Formula	Symmetry	System	Functional	Remark	Result
monoclinic Cu4Bi3SbS8	Pm, No. 6	-	LDA	-	reciprocal of the direction-averaged inverse hole effective mass 1.052 m0
In9AlGa2Se12	P31m	-	PBE+D3(BJ)	-	reciprocal of the direction-averaged inverse hole effective mass 0.158 m0; energy of mixing ΔE_mix (reference states: In3GaSe4 and In3AlSe4, both in space group P3m1) -1.352 meV atom⁻¹
germanane (germanium monohydride)	P-3m1, No. 164	ultrathin sheet, layer count 1	MS2	-	reciprocal of the direction-averaged inverse hole effective mass 0.130 m0
triclinic TaNbSb2O10	P1, No. 1	-	mBJ	-	reciprocal of the direction-averaged inverse hole effective mass 4.445 m0
monoclinic antimony oxysulfide	C2/m, No. 12	ultrathin sheet, layer count 1	r²SCAN+D3(BJ)	doubtful	reciprocal of the direction-averaged inverse hole effective mass 4.776 m0
rhombohedral Li2GeWO6	R-3, No. 148	-	revPBE	-	reciprocal of the direction-averaged inverse hole effective mass 2.268 m0
monoclinic SnSi5Ge6	Cm, No. 8	-	PBE	-	reciprocal of the direction-averaged inverse hole effective mass 0.102 m0
monoclinic Bi2Sb2STeSe4	Pm, No. 6	-	PBE+D3	-	reciprocal of the direction-averaged inverse hole effective mass 0.158 m0
monoclinic magnesium metaphosphate	C2/m, No. 12	-	LDA	-	reciprocal of the direction-averaged inverse hole effective mass 1.927 m0; Hill shear modulus 52.46 GPa; Young's modulus E in the Hill approximation 121.2 GPa; highest phonon frequency at q = 0 for the cell used in the calculation 1242 cm-1; ν_H 0.155; isotropic aggregate V_P 6.410 km s⁻¹
monoclinic Mg2Cd2ZnHgTe6	C2, No. 5	-	r2SCAN	-	reciprocal of the direction-averaged inverse hole effective mass 0.267 m0; Hill shear modulus 15.13 GPa; Young's modulus E in the Hill approximation 40.36 GPa; highest phonon frequency at q = 0 for the cell used in the calculation 266.2 cm-1; energy of mixing ΔE_mix (reference states: MgCdHgTe3 and MgCdZnTe3, both in space group Imm2) -1.847 meV atom⁻¹; ν_H 0.334
SnPbGe6Te8	Cm	-	PBEsol	-	reciprocal of the direction-averaged inverse hole effective mass 0.093 m0; energy of mixing ΔE_mix (reference states: SnGe3Te4 and PbGe3Te4, both in space group Cm) 0.677 meV atom⁻¹
Tl2InSbS4	I-42m	-	PBE	-	reciprocal of the direction-averaged inverse hole effective mass 0.602 m0
monoclinic Cs2LiGaH5F	Cm, No. 8	-	PBEsol	doubtful	reciprocal of the direction-averaged inverse hole effective mass 0.881 m0
monoclinic Sc2AlInN4	Cm, No. 8	-	revTPSS	-	reciprocal of the direction-averaged inverse hole effective mass 0.492 m0
Zr3Se2S4	-	ultrathin sheet	MS2	-	reciprocal of the direction-averaged inverse hole effective mass 0.279 m0
defect chalcopyrite zinc aluminum selenide	-	-	PBEsol	doubtful	reciprocal of the direction-averaged inverse hole effective mass 0.395 m0
Bi2InSbTeSe5	Cm	-	PBE+D3(BJ)	-	reciprocal of the direction-averaged inverse hole effective mass 0.210 m0; energy of mixing ΔE_mix (reference states: Bi2InSbTe6 and Bi2InSbSe6, both in space group Cm) 6.483 meV atom⁻¹
In4GaAlAsP5	Cm	-	PBE	-	reciprocal of the direction-averaged inverse hole effective mass 0.138 m0; energy of mixing ΔE_mix (reference states: In4GaAlAs6 and In4GaAlP6, both in space group Cm) 7.441 meV atom⁻¹
Pb2SeS	-	ultrathin sheet	revTPSS	-	reciprocal of the direction-averaged inverse hole effective mass 0.154 m0
monoclinic Sb6SSe2Te6	Cm, No. 8	-	r²SCAN+D3(BJ)	-	reciprocal of the direction-averaged inverse hole effective mass 0.088 m0
PI3	R-3	-	LDA (VWN)	-	reciprocal of the direction-averaged inverse hole effective mass 1.378 m0
1T-SnSe2	P-3m1	sheet, 5 layers	LDA	-	reciprocal of the direction-averaged inverse hole effective mass 1.125 m0
α-germanium monosulfide	-	ultrathin sheet, 3 layers thick	rev-vdW-DF2	doubtful	reciprocal of the direction-averaged inverse hole effective mass 0.371 m0
beta-tellurium dioxide	-	-	r2SCAN	doubtful	reciprocal of the direction-averaged inverse hole effective mass 0.914 m0